Crystal, Symmetry, System, Theory, Result
BiSbTe3, "R3m, no. 160", "two-dimensional crystal, 1 layer thick", PBE+D3(BJ), ΔHf -0.08 eV atom⁻¹
NbWS4, Cm, "sheet, 2 layers", rev-vdW-DF2, cleaving energy 0.43 J/m²
GaScN2, R3m, "(11-20) surface, 8.3 Å film", DFT-PBEsol, computed Eg (direct) 1.648 eV
La2Zn6Sn2Ge, "Amm2, no. 38", -, PET-OMat-S (machine-learned potential), average volume per atom 21.5 A^3/atom